Calculated properties

| formula | symmetry | case | method | remark | result |
|---|---|---|---|---|---|
| amorphous indium gallium zinc oxide with an atomic ratio of In:Ga:Zn = 1:1:4 | - | O atom (bonded to 1 In and 3 Zn; 2.84 Å from the defect) at an O vacancy holding one H (charge +1; as H on metal; the missing O was bonded to 1 Ga and 2 Zn; nearest metals Ga at 1.8 Å, Zn at 2.1 Å, Zn at 2.8 Å, Zn at 3.2 Å and Zn at 3.3 Å) | HSE06 on r2SCAN geometries | such values missed their lab check; a learned potential made the glass | C_Q (e²qQ/h) of ¹⁷O -2.11 MHz |
| the aqueous oxidation of the Si-H bond of SiH(SiH3)2-H (a cluster model of silicon) by H2O2 with HF | - | 3 further explicit waters, etchant at 1 mol/L, its parts already together, one-step oxidation | PBE0-D3(BJ)/SMD//B3LYP-D4 | this method missed its lab check | Gibbs free energy barrier at 25 °C (largest rise from the reactants or any preceding minimum) 130.7 kJ mol⁻¹; log10 of the Eyring rate constant per bond (s⁻¹) at 25 °C and 1 M preassociated etchant -10.1 |
| 3-atom Bi nucleus on a Pt(111) substrate | - | minimum-energy configuration found, non-reacted with the surface | GGA-PBEsol | the same calculation in r2SCAN+rVV10 missed its lab check; a larger cell may hold a lower, longer shape | energy gain per atom on clustering of isolated adatoms (positive if clustering is favorable) -0.31 eV; binding energy of one atom to the rest of the adsorbed cluster, relative to an isolated adatom (positive if bound) -0.54 eV; E_bind per atom, free-atom reference (positive = stable) 4.48 eV |
| reaction Ru(acac)2(CO)* → Ru(acac)2* + CO* on Al/Ru-terminated RuAl(110) | - | acac: acetylacetonate | rev-vdW-DF2 | the barrier may be too low, as DFT didn't follow the whole path | stretched Ru-C bond length in the TS geometry (bond breaking) 3.23 Å; modulus of the imaginary harmonic frequency of the transition structure on a rigid slab 140 cm⁻¹; net QTAIM charge on the adsorbate in the transition state -2.56 e; ZPE difference between transition state and initial state 0.01 eV |
| 3R-MoS2 | R3m | Br on S's site, on the 3a site with 3 Mo neighbours at a mean 2.40 Å, with the pure elements as reservoirs | rev-vdW-DF2 with HSE06 band edges | not checked against measurements | E_form (E_F at midgap) 1.58 eV; most stable charge state with the Fermi level at midgap 1 e |
| Ge(100)-(2×1), with one OH and one H on each dimer, and every OH on the same side of the row | - | reaction O-H* + MgCp2 → O-Mg(C5H5)* + CpH (first ligand exchange), 1.28 nm² cell | RPBE//r2SCAN+rVV10 | not checked against measurements | pre-reaction adsorption energy, negative when bound 0.75 eV; reaction energy from separated reactants to separated products -0.34 eV; reaction energy at the most stable site found, from separated reactants to separated products -0.45 eV; product-complex energy relative to the separated reactants (products adsorbed, not yet desorbed) 0.28 eV; desorption energy of the volatile product -0.63 eV |
| interstitial H in the near-interface region of the Al2O3/As-terminated GaAs(001) system | - | 2.4 Å into the GaAs from interface 2, the lower As-terminated (001) face of GaAs against Al2O3, bonded to 1 As at charge +1, bonded to 1 Ga at charge -1, Fermi level at the VBM of GaAs, against H2 molecules | HISS | one site in one model; not checked against measurements | ΔH_f (q = 0) 2.03 eV |
| adsorbate-free W(110) | - | one impact of a neutral 5 eV Cl atom, at normal incidence, lateral offsets 0.87 Å from W at the top and 0.84 Å from W 2.1 Å down from the top, surface at 0 K | r2SCAN+rVV10 on r2SCAN geometries | not checked against measurements; a longer run might end differently; one trajectory, not a mean | irreversible energy change: relaxed slab with the Cl and all ejecta at rest, over the untouched slab and the free projectile -4.32 eV |
| Zn atom dissolved interstitially in amorphous WO3 | - | Fermi level in the centre of the gap | r²SCAN | not checked against measurements; a learned potential made the glass | minimum-energy charge state q 2 e |
| single adatom of Sn at a step of type A (square microfacet) on Cu(111) | - | - | transition-state theory on RPBE with r2SCAN+rVV10's prefactor | the same calculation in r2SCAN+rVV10 missed its lab check on barriers | downhill hop rate across the step edge, per path, 25 °C 22000 s⁻¹; downhill hop rate across the step edge, per path, 100 °C 790000 s⁻¹; downhill hop rate across the step edge, per path, 250 °C 4.6e+07 s⁻¹; downhill hop rate across the step edge, per path, 400 °C 4.4e+08 s⁻¹ |
| ligand-exchange equilibrium [Ir(H2O)6]³⁺ + SO4²⁻ ⇄ [Ir(SO4)(H2O)5]⁺ + H2O in aqueous medium | - | ligand, in any protonation state: sulfate | ωB97M-V/SMD//B3LYP-D4 with 12 explicit outer waters | this method missed its lab check; the method's mean absolute error on like measurements is 2.5 log units | log10 of the complex formation constant at 25 °C 4.5; standard-state reaction Gibbs free energy (25 °C) -25.5 kJ mol⁻¹ |
| monoclinic hafnium dioxide | - | Lu-for-Hf substitution next to a C-for-O substitution, charge 0, spin 1/2, on the O site with 3 Hf at a mean 2.08 Å, about C1 symmetry, nucleus: Hf with 6 O at 2.07 to 2.27 Å and 1 C at 2.22 Å, 2.22 Å from the atom with the most spin | HSE | - | site spin magnetisation (Voronoi-cell integration) 0.014 electrons; N_d↑ − N_d↓ in the atom's PAW sphere 0.008 electrons |
| amorphous indium gallium zinc oxide with an atomic ratio of In:Ga:Zn = 1:4:1 | - | O atom (bonded to 1 In, 2 Ga and 1 Zn at 1.90 to 2.39 Å), quenched structure 8, no defects | r²SCAN | such values missed their lab check; a learned potential made the glass | C_Q (e²qQ/h) of ¹⁷O -3.83 MHz; asymmetry η_Q of the quadrupole coupling tensor 0.85 |
| gallium(III) nitride | - | Ga vacancy next to an O-for-N substitution, total spin moment of 1 μB in the +1 charge state and 2 μB in the 0 charge state | HISS | the spin is unsure; may be a broken-symmetry spin state; such values missed their lab check | classical (Franck-Condon) emission energy for radiative electron capture at charge +1 1.99 eV; vertical photoionisation energy for electron release from charge state 0 3.44 eV; E_em^vert (h⁺ capture, initial q = 0) 0.62 eV; vertical absorption energy for exciting a valence band electron to the defect at charge +1 2.07 eV |
| gas-phase dissociative ionization e⁻ + CrO2(NMe2)2 → CrO(NMe2)2⁺ + O + 2 e⁻ | - | - | B2GP-PLYP-D3(BJ)//ωB97X-D3(BJ) | not checked against measurements; the double hybrid and the other functionals disagree | thermochemical threshold E_th(0 K) 14.42 eV |
| gas-phase dissociative electron attachment e⁻ + ZnEt(iPr) → ZnEt⁻ + iPr | - | - | CCSD(T)//ωB97X-D3(BJ) | not checked against measurements | thermochemical threshold E_th(0 K) 1.94 eV |